Calculated properties

the gas-phase reaction Rh2Cl2(CO)4 → Rh2Cl2(CO)3 + CO by a collision-limit estimate on ωB97M(2)//PBE0-D3(BJ) with Lindemann falloff (remark: not checked against measurements) → log k upper limit (base 10, k in s⁻¹) at 300 °C and 100 Pa N$_{2}$ -0.8